| Crystal | Symmetry | Theory | Result |
|---|---|---|---|
| CuMn2As2O8 | P-1, No. 2 | r2SCAN+U | 4p orbital population per As atom (occupied states) 1.2; As 4p-band center vs. VBM (occupied states) -6.03 eV; 2p orbital population per O atom (occupied states) 5.1; O 2p-band center vs. VBM (occupied states) -3.86 eV |
| FeCl2·2H2O | C2/m, No. 12 | r2SCAN+U+rVV10 | C46 5.7 GPa |
| Hg2TaV2S6 | P-1 | r2SCAN+rVV10 | electric field gradient Vzz at Ta 14.0 ×10²¹ V/m²; Ta quadrupolar asymmetry parameter ηQ 0.83; absolute value of eQV_zz/h at the tantalum nucleus 1072 MHz; highest-frequency Ta NQR line 213 MHz; electric field gradient Vzz at V -3.20 ×10²¹ V/m²; V quadrupolar asymmetry parameter ηQ 0.35 |
| Ir5Mo4Nb | P4/mmm, No. 123 | r2SCAN | absorptive part of the interband relative permittivity at 3 eV 29; absorptive part of the interband relative permittivity at 5 eV 13 |
| Zr2RhPd | Amm2 | r2SCAN | reflectivity at 450 nm 50 %; reflectivity at 550 nm 49 %; reflectivity at 633 nm 56 %; reflectivity at 650 nm 57 % |
| Ni4Cu2Zn | C2/m | r2SCAN | E_form -0.03 eV atom⁻¹ |
| IrSF | P3m1, No. 156 | r2SCAN+rVV10 | energy separation ΔE to the next valence band 2.04 eV |
| Sn2InCa8 | C2/m, No. 12 | r2SCAN | worst-axis ρ0λ 69.3 ×10⁻¹⁶ Ω m²; transport spin polarization 11 % |
| SrMnO4B | Pnma, No. 62 | r2SCAN+U | C44 91.3 GPa; C55 47.3 GPa; C66 21.9 GPa |
| Mo2Sc5 | I4/mmm, No. 139 | r2SCAN | NN Mo–Mo separation 2.67 Å; NN Sc–Mo separation 2.90 Å; NN Sc–Sc separation 3.23 Å |
| Ni9CeSi2 | I41/amd, No. 141 | r2SCAN | absorption cross section per unit volume of a small sphere in water from 400 to 700 nm 15 μm²/μm³; absorption cross section per unit volume of a small sphere in water from 700 to 1350 nm 3.1 μm²/μm³ |
| Cu2NaRb2Br6 | C2/m, No. 12 | r2SCAN+U+rVV10 | NN Cu–Br separation 2.32 Å; NN Na–Br separation 2.89 Å; NN Rb–Br separation 3.42 Å |
| InCa11P9 | Iba2, No. 45 | HSE06 | computed E_gap 2.10 eV |
| Cu6RhNiSr2 | R-3, No. 148 | r2SCAN | volume 17.6 A^3/atom |
| AgCrO3F | C2/m | r2SCAN | 4d orbital population per Ag atom (occupied states) 9.8; Ag 4d-band center vs. VBM (occupied states) -1.37 eV; 3d orbital population per Cr atom (occupied states) 3.9; Cr 3d-band center vs. VBM (occupied states) -4.78 eV; 2p orbital population per O atom (occupied states) 4.6; O 2p-band center vs. VBM (occupied states) -3.41 eV |
| Ga4ZrY | I-4m2, No. 119 | r2SCAN | electronic density of states at the Fermi level N(EF) 0.24 per eV per atom |